compound; symmetry; system; theory; calculated band gap [eV]
BiAt3; R-3; -; HSE06+D3(BJ); 2.34
GaAl7P2As6; Pm; -2% biaxial strain in the (100) plane; HSE; 1.91
NaBaCoH6; F-43m, #216; -; HSE; 4.41
TiNbMoCu; Pmmm, #47; +1.5% biaxial strain in the (001) plane, other dimensions held; GGA-PBEsol; 0.00